Calculated properties

According to r2SCAN+D3(BJ)-ATM, Sb substituting for Te in PtSTe in P-3m1 (1 in 8) has a substitution energy of 0.11 eV.

At the DFT (PBE) level, the (110) surface of HfNbCN in P4/mmm (4.5 Å film) shows a density of states within about 0.2 eV of the Fermi level of 0.453 states/eV per atom.

At the PBE+D3(BJ) level, a 2D form of 1T-hafnium disulfide in #164 (3-layer slab) shows a cleavage energy of 0.43 J/m2.

At the DFT (r2SCAN) level, tetragonal AlB2P3 in #119 (remark: doubtful) shows a mean electron mass of 0.34 m_e.